DFT results

| Formula | System | Theory | Remark | Result |
|---|---|---|---|---|
| fluorinated monoclinic HfO2(001), with 7.6 bridging F per nm² | etch step *HfF2 + HCl(g) → *HfF2-Cl + H (on 1 O) (HCl splitting its H-Cl bond), 1.06 nm² supercell | r2SCAN+rVV10 | not checked against measurements; no saddle was found; the surface is metastable, as it has a lower form | transition-state energy relative to the initial state of the path 0.00 eV |
| w-AlN:Gd with Gd at 16.7% of cation sites | (0001) film, +2% epitaxial strain, one Al40Gd8N48 SQS supercell | PBEsol | the same calculation in r2SCAN+rVV10 missed its lab check | thickness-extensional coupling factor squared, k_t² 14.1 % |
| polar orthorhombic (Pca21) ZrO2 with Gd on 18.8% of the cation sites and compensating vacancies on 4.69% of the O sites | stress-free, one quasi-random Zr26Gd6O61 cell, single domain, axis 1 the long one and 3 along the polarization as counted from fluorite | r2SCAN | not checked against measurements; the polar phase is strongly distorted; a more distorted form of the stress-free polar phase is lower; linear only in small strains | second-order elastic constant C44 64 GPa; second-order elastic constant C55 53 GPa; second-order elastic constant C66 71 GPa |
| sinoite (Si2N2O) | vacant Si site next to the H interstitial (Va_Si–H_i), charge -2, spin 1/2, about C1 symmetry, nucleus: H with 1 O at 1.01 Å, part of the defect, 2.55 Å from the atom with the most spin | r2SCAN on HSE06 geometries | - | A_iso(¹H) 0.10 MHz; ¹H anisotropic hyperfine constant b (A∥ = a + 2b) 3.41 MHz; spin-up minus spin-down electron count in the atom's Voronoi cell 0.001 electrons |
| AlH2(CH3) on Al-terminated θ-CuAl2(001) | - | detailed balance with unit sticking on rev-vdW-DF2 | this method missed its lab check on binding energies | lg(k_des/s⁻¹) at T = 200 °C -2.0; lg(k_des/s⁻¹) at T = 300 °C 1.4; lg(k_des/s⁻¹) at T = 400 °C 3.7 |
| the reaction SiH4* + F* → SiH3* + HF* on Si-terminated tetragonal WSi2(112) | - | RPBE//rev-vdW-DF2 | not checked against measurements | reaction energy with each species adsorbed separately 0.84 eV |
| hydroxylated β-Ga2O3(010), with 5.8 terminal OH and 5.8 bridging OH per nm², after replacing 8.7 OH per nm² by Cl | reaction OH(surface) + HCl(g) → Cl(surface) + H2O(g), 1.37 nm² cell | RPBE//r2SCAN+rVV10 | not checked against measurements; a rebuilt layer, which a real surface needn't reach | mean reaction energy between zero coverage and this coverage -0.18 eV; mean ΔE_rxn from 5.8 nm⁻² up to this coverage 0.05 eV |
| otherwise H-covered 4H-SiC(000-1) | reaction C2H5* → H* + C2H4(g) (β-hydride elimination; the group's β H atom goes to the C atom that bore the alkyl) at two neighbouring top atoms (C-C2H5 and C-H), 0.98 nm² cell | ωB97M-V//r2SCAN+rVV10 with a CCSD(T) cluster correction | not checked against measurements; a lower path may exist | ΔE‡ 4.37 eV; barrier for the back reaction of the adsorbed products 3.68 eV |